Computed values

B2 CoFe (#221) | PET-OMat-S (machine-learned potential) | E − E(R-3m): -128.8 meV/atom
YFe2Si2 (yttrium iron silicide) (#139), biaxially strained by +2% in the (001) plane | revTPSS | calculated VBM–CBM gap: 0.00 eV
Cs2SiCl2F4 (#139), biaxially strained by -0.5% in the (110) plane | PET-MAD-S 1.6 (machine-learned potential) | strain energy: 0.080 meV/atom | average in-plane normal stress (+ tensile, − compressive): -0.094 GPa
Hf2GeO6 (#164) | optB88-vdW | direction-averaged hole mass m_h (harmonic mean): 1.020 mₑ
NbFe2As12 (niobium iron arsenide) (#15) | DFT (PBE) | length of lattice vector a: 17.78 Å | lattice parameter b: 6.126 Å | unit cell dimension c: 11.46 Å | interaxial angle β in the conventional cell: 117.1 °
VNbO4 (vanadium niobium oxide) (#65), biaxially strained by +1% in the (001) plane | PET-OMat-S (machine-learned potential) | average volume per atom: 11.8 Å3/atom
BAl3N2P2 (#6) | DFT (PBE) (remark: doubtful) | static ε_r: 14.3
Ge2BiSb3Se8 (#21) | PET-MAD-S 1.6 (machine-learned potential) | average volume per atom: 26.6 Å3/atom
KGaBr3 (potassium gallium bromide) (#161) | revPBE+D3(BJ) (remark: doubtful: it includes the strain energy of another functional's geometry) | formation energy from the elements: -1.35 eV per atom
ordered Na1.5Li0.5ZnS2 (#44) | DFT (PBEsol) | maximum first-shell bond length around sodium: 3.420 Å
In2BP3 (#156) | PET-OMAD-S (machine-learned potential) | minimum optical phonon frequency ω_min at the Γ point (imaginary modes negative): 44.01 cm^-1
ScTaO4 (Cmc21) | MACE-MPA-0 (machine-learned potential) | average volume per atom: 13.0 Å3/atom